r²SCAN+rVV10 run on Ta₉As [Cmcm] finished: bandwidth of hyperbolic dispersion = 0.00 eV, chroma C* = 4, L* = 77, CIELAB a* = 1, b* = 4, minimum ħω_p over polarizations = 2.83 eV
r²SCAN+U+rVV10 run on Cr₃VO₆ [R3] finished: computed direct band gap = 1.32 eV
r²SCAN with spin-orbit coupling run on AuAlGeTe₄ [I4̄] finished: Rashba contribution to the spin texture at the conduction band edge (r2SCAN) = 0.00 %, r²SCAN single-axis weight of the spin polarisation at the bottom of the conduction band = 50 %, overall single-axis fraction of the CBM spin texture (r2SCAN) = 50 %, valley splitting at the valence band maximum (r2SCAN) = 0.000 meV
r²SCAN+rVV10 run on Sn3W4S11 [P3] finished: E_form = -0.72 eV per atom
r²SCAN+U+rVV10 run on NiO2 [C2/m] finished: lowest hole effective mass in any crystal direction = 4.46 m_0, largest principal effective mass of holes = 17.88 m_0, abs(E_v↑ − E_v↓) = 0.00 eV, energy separation between the highest and second-highest valence bands at the VBM k-point = 0.84 eV
PBEsol run on ScMoC₂ [P6₃/mmc] finished: ω_log = 25.8 meV, clean-limit London penetration depth = 75 nm, intrinsic coherence length ξ_0 = 3 nm, superconducting gap anisotropy on the Fermi surface = 27 %, electron–phonon coupling constant times mean square phonon energy = 2613 meV²
PBEsol run on BeAlSiO₃N [P2₁/m] finished: bulk modulus = 181 GPa
r²SCAN run on Sr2ZrNbO6 [P21/c] finished: D_calc = 5.60 g/cm^3, energy above the lowest-energy combination of other phases = 30 meV per atom, crystal binding energy relative to isolated atoms = 6.59 eV per atom, DOS at E_F = 0.25 per eV per atom